- VCrCuS4 in Imma: r2SCAN DOS at the Fermi level 0.33 per eV per atom
- Co2Rh5Pt2 in C2/m: r2SCAN magnetic moment at the Co site 2.28 μB, magnetic moment at the Pt site 0.30 μB
- Hf2ON2 in P1: HSE06 computed Eg (direct) 3.21 eV, computed band gap with SOC 3.21 eV, computed lowest direct bandgap including spin-orbit interaction 3.21 eV
- AlPd6Mg in P4/mmm: r2SCAN ΔHf -0.53 eV/atom